Computed values

At the HSE06 hybrid DFT level, H as an interstitial at the interface of Mo(110) on 4H-SiC(0001) (1.22×10¹⁴ per cm²) (remark: the cell has a built-in field; a lone dopant may differ; an idealized interface; the same calculation in r2SCAN failed its lab check on Si and Ge) shows an electron barrier of 1.96 eV and a hole barrier of 1.18 eV.

According to r2SCAN with HSE06 band edges, a V3Si/GaAs(110) stack (remark: this method failed a lab check: a barrier's change between two contacts on one III–V crystal; this method failed a lab check: a barrier's change between two nitrides or other such compounds on Si or Ge) has an electron barrier of 0.65 eV and a hole barrier of 0.58 eV.

According to r2SCAN+rVV10 with HSE06 band edges, P4/mmm CoPt(001) on top of I4/mmm K2HgO2(001) (remark: this method failed a lab check: a barrier's change between two metals on one substrate) has an electron barrier of 2.52 eV and a hole barrier of 0.76 eV.

According to r2SCAN with HSE06 band edges, a FeZn13/InGaP2(001) stack (remark: this method failed its lab check) has an electron barrier of 0.69 eV and a hole barrier of 1.05 eV.